First-principles data

Within r2SCAN+rVV10, SnInCuSe<sub>4</sub> (I-4) is found to have a magnitude of e²qQ/h at the In site of 1.06 MHz, a highest zero-field quadrupole resonance frequency of the In nuclei of 0.177 MHz, a main component V<sub>zz</sub> of the EFG tensor at Sn of 0.72 ×10²¹ V/m², a tin electric field gradient (EFG) asymmetry parameter of 0.00, a main component V<sub>zz</sub> of the EFG tensor at Se of -26.2 ×10²¹ V/m² and a selenium electric field gradient (EFG) asymmetry parameter of 0.79.